monoclinic HfO2 [P21/c], Au on Hf's site, net spin 1 μB at charge 0 and 0 μB at charge -1
functional: DFT (r2SCAN)
remark: one charge is never the lowest (negative U); such values missed their lab check
effective phonon energy at charge 0, 0/-1 configuration coordinate: 25 meV
relaxation energy in charge state -1, from the equilibrium geometry of charge state 0: 1.27 eV
Huang–Rhys factor S for relaxation in charge state -1 from the geometry of charge state 0: 37
effective phonon energy at charge -1, 0/-1 configuration coordinate: 30 meV
emission FWHM at 0 K for electron capture in charge state 0: 0.56 eV

ZnGaInO4 [No. 10], oxygen–zinc divacancy, cation-ordered structure, O site coordinated by 2 Ga + 2 Zn (mean distance 1.99 Å), total magnetic moment 1 μB for q = +1 and 0 μB for q = 0
functional: DFT (r2SCAN)
remark: one charge is never the lowest (negative U); such values missed their lab check
effective phonon energy at charge +1, +1/0 configuration coordinate: 32 meV
relaxation energy in charge state 0, from the equilibrium geometry of charge state +1: 0.41 eV
Huang–Rhys factor S for relaxation in charge state 0 from the geometry of charge state +1: 7.9
effective phonon energy at charge 0, +1/0 configuration coordinate: 37 meV
emission FWHM at 0 K for electron capture in charge state +1: 0.37 eV